Calculated properties

HSE gives Re on the Ga site in beta-Ga₂O₃ (on the Ga site with 6 O neighbours at a mean 2.00 Å, net spin 2 μB at charge +2 and 3 μB at charge +1) (remark: such energies were too low in their lab check) an Eem^vert (e⁻ capture, initial q = +2) of 1.40 eV and a vertical optical transition energy for electron ionization at q = +1 of 3.39 eV.
HSE predicts that La on the Zr site in HfZrO₄ in Pc (net spin 1 μB at charge 0 and 0 μB at charge -1) (remark: the same atoms are lower as another defect; such energies were too low in their lab check) has an Eem^vert (e⁻ capture, initial q = 0) of 3.30 eV.
DD-r2SCAN gives a hafnium–oxygen divacancy in monoclinic HfO₂ (on the O site with 3 Hf neighbours at a mean 2.08 Å, net spin 2 μB at charge +2 and 1 μB at charge +1) (remark: such values missed their lab check) an Eem^vert (e⁻ capture, initial q = +2) of 3.94 eV.